amorphous SiO2 with 4.1 OH/nm², reaction O-H* + SiH(NMe2)3 → O-SiH(NMe2)2* + HNMe2 (SiH(NMe2)3 = tris(dimethylamino)silane), 1.45 nm² cell by ωB97M-V//r²SCAN+rVV10 (remark: r2SCAN+rVV10 missed its lab check on barriers; one patch of a glass that a learned potential made; the slab has a lower form) → activation barrier (from the adsorbed state) 0.56 eV, transition-state energy (relative to the separated reactants) -0.67 eV
hydroxylated m-HfO2(-111) with 2.3 terminal and 2.3 bridging OH groups per nm², reaction O-H* + Ru(EtCp)2 → O-Ru(EtCp)* + EtCpH (first ligand exchange), 1.31 nm² cell by RPBE//r²SCAN+rVV10 (remark: r2SCAN+rVV10 missed its lab check on barriers; the reference surface relaxed to a lower form) → activation barrier (from the adsorbed state) 1.87 eV, transition-state energy (relative to the separated reactants) 2.37 eV, reverse barrier (from the adsorbed products) -0.27 eV, overall barrier (largest rise from any state to a later one, desorption included) 2.64 eV
amorphous Si3N4 with 4.3 NH2 and 4.3 NH per nm², etch step (*N)SiF3 + H2O(g) → *NH + SiF3(OH)(g) (H2O breaking the last Si-N back bond; once the site has reacted with 2 HF; the site also has a dative bond to *NH2), at the Si that starts bonded to F at 1.61, F at 1.61, F at 1.63, N at 1.73 and N at 2.15 Å, whose 1.73 Å bond breaks, 1.16 nm² cell by RPBE//r²SCAN+rVV10 (remark: r2SCAN+rVV10 missed its lab check on barriers; its edge-sharing tetrahedra may be unusually reactive; one patch of a glass that a learned potential made; one site of one small amorphous model; the surface is metastable, as it has a lower form) → activation barrier (from the adsorbed state) 1.39 eV, transition-state energy (relative to the separated reactants) 1.32 eV, reverse barrier (from the adsorbed products) 2.16 eV
Si(100)-(2×1):H with one H on each dimer atom, etch step (*Si)2(*SiH)SiH + H2O(g) + H2O(g) → (*Si)2SiH(OH) + *SiH2 + H2O(g) (H2O breaking the Si-Si dimer bond, with a second H2O as the proton's relay), 1.18 nm² cell by ωB97M-V//r²SCAN+rVV10 with a CCSD(T) cluster correction (remark: r2SCAN+rVV10 missed its lab check on barriers) → activation barrier (from the adsorbed state) 1.40 eV, transition-state energy (relative to the separated reactants) 0.87 eV, reverse barrier (from the adsorbed products) 1.97 eV
H-terminated Si0.5Ge0.5(100)-(2×1) surface with one H per dimer atom, etch step (*Si)2(*SiH)GeH + HCl(g) → (*Si)(*SiH)GeHCl + *SiH (HCl breaking the Ge-Si back bond), at a site where one Ge atom starts bonded to H at 1.54, Si at 2.40, Si at 2.41, Si at 2.44 Å, 1.22 nm² cell by rev-vdW-DF2//r²SCAN+rVV10 (remark: r2SCAN+rVV10 missed its lab check on barriers; a lower path may exist; one random arrangement of the alloy; other bonds change too) → activation barrier (from the adsorbed state) 1.65 eV, transition-state energy (relative to the separated reactants) 1.47 eV, reverse barrier (from an intermediate) 0.44 eV, overall barrier (largest rise from any state to a later one) 1.65 eV
0.25 ML O(hcp)/Ru(0001) in the (2×2) phase, reaction Ru(dmbd)(CO)3 → C9H9O3Ru* + H* (dissociative adsorption; dmbd = 2,3-dimethylbutadiene), 1.01 nm² cell by RPBE//r²SCAN+rVV10 (remark: r2SCAN+rVV10 missed its lab check on barriers; a higher saddle may lie on the way) → activation barrier (from the adsorbed state) 2.03 eV, transition-state energy (relative to the separated reactants) 1.76 eV, reverse barrier 0.22 eV
H-terminated Ge(100)-(2×1) (one H per dimer atom), etch step (*Ge)2(*GeH)GeH + MeOH(g) → (*Ge)2(*GeH)Ge(OCH3) + H2(g) (MeOH replacing H), 1.28 nm² cell by rev-vdW-DF2//r²SCAN+rVV10 (remark: r2SCAN+rVV10 missed its lab check on barriers) → activation barrier (from the adsorbed state) 1.54 eV, transition-state energy (relative to the separated reactants) 1.24 eV, reverse barrier (from the adsorbed products) 1.55 eV, overall barrier (largest rise from any state to a later one, desorption included) 1.54 eV
amorphous Al2O3 with 7.2 OH/nm², reaction OH* + triazole → C2H2N3* + H2O (triazole = 1,2,4-triazole), 1.11 nm² cell by HSE06-D3(BJ)//r²SCAN+rVV10 (remark: r2SCAN+rVV10 missed its lab check on barriers; a lower path may exist; includes a surface proton's move; one patch of a glass that a learned potential made; other bonds change too; the slab has a lower form) → activation barrier (from the adsorbed state) 1.05 eV